Calculated properties

HSE06 hybrid DFT predicts that Mg₄TaO₅ (I4/m) has a mean density of states in a window of roughly ±0.2 eV centred on EF of 0.197 states/eV per atom.
DFT-LDA gives T′-La₂CuO₄ ((001)-plane biaxial strain: -2%) a mean density of states in a window of roughly ±0.2 eV centred on EF of 0.130 states/eV per atom.
r2SCAN+rVV10 predicts that La₃FeSn (P4mm) has a mean density of states in a window of roughly ±0.2 eV centred on EF of 0.499 states/eV per atom.
DFT (PBEsol) gives TiPt₂Ge₃ (Pm) (at the lattice parameters of HfPt₂Ge₃) (remark: doubtful: it relaxed to a cell whose proportions differ from the given one's by over 8%) a mean density of states in a window of roughly ±0.2 eV centred on EF of 0.643 states/eV per atom, an unscreened plasma energy averaged over polarisation directions of 3.159 eV and a directionally averaged resistivity–mean free path product of 18.06 10⁻¹⁶ Ω m².
r2SCAN+rVV10 gives Co₃Ga₂B₂ (Cmmm) a mean density of states in a window of roughly ±0.2 eV centred on EF of 0.613 states/eV per atom.
DFT-LDA gives TiWSe₂Te₂ (P3m1) (at the lattice parameters of NbWSe₂Te₂) a mean density of states in a window of roughly ±0.2 eV centred on EF of 0.377 states/eV per atom.
r2SCAN meta-GGA gives CrW₂ (C2/m) (at the lattice parameters of VW₂) a mean density of states in a window of roughly ±0.2 eV centred on EF of 0.521 states/eV per atom.
rSCAN predicts that RuPt (P4/mmm) (+4.5% shear deformation between [100] and [001]) has a mean density of states in a window of roughly ±0.2 eV centred on EF of 1.361 states/eV per atom and an average Fermi velocity of 4.943 10⁵ m/s.
LAK gives ordered ZrS₁.₅Te₀.₅ (P3m1) ((0001)-plane biaxial strain: +0.5%) a mean density of states in a window of roughly ±0.2 eV centred on EF of 0.196 states/eV per atom.
DFT (PBEsol) predicts that Mg2AlGeP (P21/m) has a mean density of states in a window of roughly ±0.2 eV centred on EF of 0.119 states/eV per atom, a G_Hill of 22.32 GPa, a Young's modulus E in the Hill approximation of 59.63 GPa, a VRH Poisson's ratio of 0.336, an isotropic aggregate VP of 5.479 km/s and a speed of sound (shear waves, polycrystal) of 2.723 km/s.
BEEF-vdW gives Y₂Sc₂O (P4/mmm) a mean density of states in a window of roughly ±0.2 eV centred on EF of 1.140 states/eV per atom, a G_Hill of 42.89 GPa, a Young's modulus E in the Hill approximation of 106.4 GPa, an elastic modulus C11 of 98.44 GPa, an elastic modulus C12 of 33.62 GPa and an elastic modulus C13 of 58.91 GPa.
HISS gives CoNi₃ (R3̄m) (+2.4% (0001) biaxial strain, out-of-plane dimension fixed) a mean density of states in a window of roughly ±0.2 eV centred on EF of 0.274 states/eV per atom, a spin polarization near the Fermi level of -22.53 %, a maximum spin magnetic moment on a single atom of 2.003 Bohr magnetons, a strain energy of 10.78 meV/atom and an average in-plane stress (σxx + σyy)/2 (tensile > 0) of 5.445 GPa. When unstrained CoNi3 (Fm-3m) is measured, the ordered moment is 1.9 μB (for Co, neutron diffraction).
HSEsol gives Ti3Pt2Al (P4/mmm) a mean density of states in a window of roughly ±0.2 eV centred on EF of 0.735 states/eV per atom, a G_Hill of 81.84 GPa, a Young's modulus E in the Hill approximation of 214.2 GPa, an elastic modulus C11 of 263.4 GPa, an elastic modulus C12 of 175.1 GPa and an elastic modulus C13 of 126.5 GPa.
SCAN+rVV10 predicts that Cr3Si-type Nb₃Pt has a mean density of states in a window of roughly ±0.2 eV centred on EF of 1.207 states/eV per atom.
DFT (PBEsol) gives TiPtAg (P4/nmm) a mean density of states in a window of roughly ±0.2 eV centred on EF of 0.439 states/eV per atom, a G_Hill of 48.83 GPa, a Young's modulus E in the Hill approximation of 133.4 GPa, an elastic modulus C11 of 199.8 GPa, an elastic modulus C12 of 185.0 GPa and an elastic modulus C13 of 115.7 GPa.
WC gives Ba₂Rh₂Zn (Immm) a mean density of states in a window of roughly ±0.2 eV centred on EF of 0.392 states/eV per atom.
DFT (PBEsol) predicts that CrB-type YCo (Cmcm) has a mean density of states in a window of roughly ±0.2 eV centred on EF of 0.966 states/eV per atom and an average Fermi velocity of 1.739 10⁵ m/s.
LDA+SOC gives ZrSb₂ (I4/mcm) a mean density of states in a window of roughly ±0.2 eV centred on EF of 0.233 states/eV per atom.
DFT (PBEsol) gives NiTe (Cmcm) a mean density of states in a window of roughly ±0.2 eV centred on EF of 0.546 states/eV per atom, an average Fermi velocity of 4.807 10⁵ m/s, an unscreened plasma energy averaged over polarisation directions of 4.739 eV and a directionally averaged resistivity–mean free path product of 12.94 10⁻¹⁶ Ω m².
rev-vdW-DF2 predicts that VMoSe2Te2 (P-6m2) has a mean density of states in a window of roughly ±0.2 eV centred on EF of 0.384 states/eV per atom, a spin polarization near the Fermi level of -4.27 % and a maximum spin magnetic moment on a single atom of 0.782 Bohr magnetons.
WC predicts that TaAg₃ (P6̄m2) has a mean density of states in a window of roughly ±0.2 eV centred on EF of 0.486 states/eV per atom and an average Fermi velocity of 6.278 10⁵ m/s.
r2SCAN meta-GGA predicts that ScZrN₂ (R3̄m) has a mean density of states in a window of roughly ±0.2 eV centred on EF of 0.241 states/eV per atom, an average Fermi velocity of 8.157 10⁵ m/s, an unscreened plasma energy averaged over polarisation directions of 6.525 eV, an in-plane Drude plasma frequency of 6.625 eV, an ωp ∥ c of 6.320 eV and a directionally averaged resistivity–mean free path product of 10.43 10⁻¹⁶ Ω m².
r2SCAN meta-GGA predicts that Zr2Nb2VN5 (P3m1) has a mean density of states in a window of roughly ±0.2 eV centred on EF of 0.351 states/eV per atom.
r2SCAN meta-GGA gives BaSrAlGe (Amm2) a mean density of states in a window of roughly ±0.2 eV centred on EF of 0.491 states/eV per atom, an average Fermi velocity of 2.902 10⁵ m/s, an unscreened plasma energy averaged over polarisation directions of 1.960 eV and a directionally averaged resistivity–mean free path product of 44.15 10⁻¹⁶ Ω m².